RPBE//rev-vdW-DF2 predicts that the reaction Al(EtCp)(CH3)* → Al(EtCp)* + CH3* on Al-terminated NiAl(100) (remark: this method puts whole depositions too far uphill; an adsorbate's ring lies on the surface, and has nearly left its metal) has a ΔE_rxn (species adsorbed separately) of -0.24 eV.
HSE06-D3(BJ)//r2SCAN+rVV10 gives the reaction N-H* + N-AlMe(OiPr)* → (N)2Al(OiPr)* + CH4 (later ligand exchange; following N-H* + AlMe2(OiPr) → N-AlMe(OiPr)* + CH4; the grafted Al is bonded to one N and two NH2 of the surface) on β-Si3N4(0001) with NH2 at 6.0 × 10¹⁴ cm⁻² and NH at 6.0 × 10¹⁴ cm⁻² (cell area 1.50 nm²) (remark: not checked against measurements) a reaction energy to separated products at the most favourable site found of -0.48 eV.
r2SCAN+rVV10//rev-vdW-DF2 gives the reaction CCHCC(O)CH2CH2CC* → CH2C(O)CCHC* + CH2CC* on Ir(100) (remark: not checked against measurements) a ΔE_rxn (species adsorbed separately) of -0.29 eV.
rev-vdW-DF2 gives the conversion of adsorbed CHCCHCHCHCCH and adsorbed oxygen into adsorbed CHCCHCHCHCC and adsorbed OH on Rh(100) (remark: not checked against measurements) a ΔE_rxn (species adsorbed separately) of 0.21 eV.
RPBE//r2SCAN+rVV10 gives the etch step (*Si)2(*SiI)SiI + F(g) → (*Si)2SiIF + *SiI• (F• breaking the Si-Si dimer bond) on dimer-reconstructed Si(100)-(2×1) surface with each dimer atom capped by one I (1.18 nm² supercell) (remark: not checked against measurements; includes the strain of a crowded layer) an energy of the product relative to the separated reactants of -2.72 eV.
RPBE//rev-vdW-DF2 gives the step Al(CH3)3* + CuI* → Al(CH3)3I* + Cu* on the η2-CuAl(001) surface terminated by Al/Cu (setting b < c < a) (remark: this method puts whole depositions too far uphill) a ΔE_rxn (species adsorbed separately) of 0.58 eV.
optB88-vdW//rev-vdW-DF2 predicts that the reaction Ru(PhEt)* → Ru(cyclo[C(CH2CH2)CHCHCHCHCH])* + H* on Ru(10-15) precovered with 13.3 O per nm² (1.35 nm² cell, PhEt: ethylbenzene) (remark: this method puts whole depositions too far uphill; the layer rearranges into a higher form than its reference, and a lower one may exist; the search may have missed a lower arrangement of the layer) has a ΔE_rxn (species adsorbed separately) of 1.26 eV.
RPBE//rev-vdW-DF2 predicts that the reaction Mo((CH3)3CN)(N(CH3)2)2* → Mo((CH3)3CN)(N(CH3)2)* + N(CH3)2* on Si-terminated Mo5Si3(110) (remark: this method puts whole depositions too far uphill; a ligand is bound by another atom than usual) has a ΔE_rxn (species adsorbed separately) of -1.03 eV.
r2SCAN+rVV10//rev-vdW-DF2 predicts that the reaction Pt(MeCp)(CH3)3* → Pt(MeCp)(CH3)2* + CH3* on Pt(111) (remark: this method puts whole depositions too far uphill; an adsorbate's ring lies on the surface, and has nearly left its metal) has a ΔE_rxn (species adsorbed separately) of -2.41 eV.
RPBE//rev-vdW-DF2 gives AlCl2I* → AlClI* + Cl* on the Al-terminated Ni2Al3(10-11) surface (remark: this method puts whole depositions too far uphill) a ΔE_rxn (species adsorbed separately) of -0.08 eV.
HSE06-D3(BJ)//r2SCAN+rVV10 predicts that the reaction La-O-H* + ZnEt2 → La-O-ZnEt* + C2H6 (next cycle's ligand exchange; following O-H* + LaCp3 → O-La(C5H5)2* + CpH and then O-La(C5H5)2* + H2O → O-La(C5H5)(OH)* + CpH and then O-La(C5H5)(OH)* + H2O → O-La(OH)2* + CpH; the grafted La is bonded to two O and two OH of the surface) on (101) surface of α-cristobalite SiO2 with 4.9 Q³ silanols per nm² (cell area 1.63 nm²) (remark: not checked against measurements; the starting surface has a lower form) has a ΔE from infinitely separated reactants to infinitely separated products of -2.24 eV, a reaction energy from isolated reactants to adsorbed products (before desorption) of -2.55 eV and an E_des of the gas-phase product of 0.31 eV.
r2SCAN+rVV10//rev-vdW-DF2 predicts that the reaction MoCp(CO)2(NO)* + H* → Mo(CO)2(NO)* + CpH* on Mo(111) (remark: this method puts whole depositions too far uphill; an adsorbate's ring lies on the surface, and has nearly left its metal) has a ΔE_rxn (species adsorbed separately) of 0.48 eV.
rev-vdW-DF2 gives scission of surface-bound CH3C(C)CH into surface-bound CH3CCH and a carbon adatom on the Al/Ru termination of RuAl(110) (remark: not checked against measurements) a ΔE_rxn (species adsorbed separately) of -0.61 eV.
rev-vdW-DF2 gives the reaction Co(CH2CHCH2)(CO)3* + H* → Co(CO)3* + CH3CHCH2* on Co/Si-terminated CoSi2(110) (remark: this method puts whole depositions too far uphill; an adsorbed state has a lower form, perhaps behind a barrier) a ΔE_rxn (species adsorbed separately) of -3.02 eV.